Simulation summary

compound  symmetry  system  theory  remark  energy of formation [eV]
FePtRh2  P4/mmm  neutral Rh on the Pt site, relative to the pure elements, supercell of 32 atoms  r2SCAN  -  0.43
Mo4Si3Ta  C2/c  neutral Si vacancy (next to 8 Mo and 2 Ta), relative to the pure elements, supercell of 32 atoms  r2SCAN  -  3.11
InGa6N7  R3  neutral Ga vacancy (site 2 of 2), 28-atom cell, from the pure elements  SevenNet-0 (machine-learned potential)  -  7.41
Al7P2As5  I-4m2  neutral P interstitial, 70-atom cell, from the pure elements  MACE-MPA-0 (machine-learned potential)  -  2.34
Al3Co3Si  R-3m  neutral Si on the Co site, relative to the pure elements, supercell of 28 atoms  PBEsol  -  2.14
S4Sb6Se2Te3  -  neutral S on the Se site (3-fold site) in a sheet, relative to the pure elements, supercell of 30 atoms  PET-OMat-S (machine-learned potential)  -  0.09
GaSe2TeY4  P2/m  neutral Se vacancy (site 2 of 2), relative to the pure elements, supercell of 32 atoms  HSE06  doubtful: it includes the strain energy of another functional's geometry  4.62
Ga3Hf5  P6_3/mcm  neutral native Ga interstitial, Ga-rich limit, 32-atom supercell  PET-OMat-S (machine-learned potential)  -  0.13
V15W  Cmmm  neutral V vacancy (site 4 of 7), 32-atom cell, W-rich  PBEsol  -  2.87
Ba2YbBiO6  R-3  neutral Ba vacancy, 30-atom cell, from the pure elements  HSE06  doubtful: it includes the strain energy of another functional's geometry  10.94
Ca2RhPdSn4  Amm2  neutral Rh-on-Sn antisite (next to 5 Ca, 2 Pd, 1 Rh and 4 Sn), 32-atom cell, from the pure elements  HSE06  doubtful: it includes the strain energy of another functional's geometry  0.60
Co3Cu3S8  R-3m  neutral S vacancy (next to 2 Co and 2 Cu), relative to the pure elements, supercell of 28 atoms  r2SCAN+rVV10  -  1.67
infinite-layer BaCuO2  -  neutral Cu vacancy, relative to the pure elements, supercell of 32 atoms  HSE06  doubtful: it includes the strain energy of another functional's geometry  1.00
Ba2MoO6Ti  I4/mmm  neutral B interstitial, relative to the pure elements, supercell of 30 atoms  HSE06  doubtful: it includes the strain energy of another functional's geometry  6.09
In3S8TiY3  R-3m  neutral H interstitial, relative to the pure elements, supercell of 30 atoms  MACE-MPA-0 (machine-learned potential)  -  0.64
AsBiSr2Zn  P2_1/m  neutral Ar interstitial, relative to the pure elements, supercell of 30 atoms  LDA  doubtful: it includes the strain energy of another functional's geometry  1.18
NbO8Sc2Ta  C2  neutral O vacancy (site 2 of 4), relative to the pure elements, supercell of 24 atoms  SevenNet-l3i5 (machine-learned potential)  -  5.34
AuBi2Y  P4/mmm  neutral Au on the Y site, relative to the pure elements, supercell of 32 atoms  vdW-DF-cx  doubtful: it includes the strain energy of another functional's geometry  2.92
Pb5SnS5Te  Cm  neutral Pb interstitial, 36-atom cell, from the pure elements  rVV10  -  1.07
AgAs2In3Se2  P-4m2  neutral Ag vacancy, relative to the pure elements, supercell of 32 atoms  r2SCAN  -  0.88
CN4Nb2Ti3  I4mm  neutral N vacancy (site 2 of 4), relative to the pure elements, supercell of 50 atoms  r2SCAN+D3(BJ)  -  3.20
Al6AuPd5  P2/m  neutral Pd vacancy (site 2 of 3), relative to the pure elements, supercell of 24 atoms  SCAN  doubtful: it includes the strain energy of another functional's geometry  2.14
InNbTa  I4mm  neutral Nb on the Ta site, relative to the pure elements, supercell of 27 atoms  PET-OMAD-S (machine-learned potential)  -  -0.16
IrNiO6Ra2  Fm-3m  neutral O vacancy, relative to the pure elements, supercell of 30 atoms  r2SCAN+rVV10  doubtful: it includes the strain energy of another functional's geometry  3.21
YFe6Ga6  Immm  neutral Ga vacancy (site 3 of 3), 26-atom cell, from the pure elements  PBEsol  -  2.87
C4O4Pb  I4_1/amd  neutral native O interstitial, relative to the pure elements, supercell of 36 atoms  rev-vdW-DF2  doubtful: it includes the strain energy of another functional's geometry  2.50
CuLa6Se5  C2/m  neutral La vacancy (site 2 of 2), relative to the pure elements, supercell of 36 atoms  PBEsol  -  2.86
LaPd4Sr3  P4/mmm  neutral Sr vacancy (8-fold site), relative to the pure elements, supercell of 32 atoms  PBEsol  -  2.47
Al2Fe3Si  P6_3/mmc  neutral Fe vacancy, relative to the pure elements, supercell of 36 atoms  r2SCAN  doubtful  1.57
Al5Ta4  I4/mmm  neutral H interstitial, Ta-rich limit, 27-atom supercell  GAM  doubtful: it includes the strain energy of another functional's geometry  0.57
BaMg2AgGe  I4mm  neutral Ge vacancy, 25-atom cell, from the pure elements  TPSS  doubtful: it includes the strain energy of another functional's geometry  1.91
Al8Cu4U  I4/mmm  neutral U on the Cu site, relative to the pure elements, supercell of 26 atoms  PBEsol  -  2.75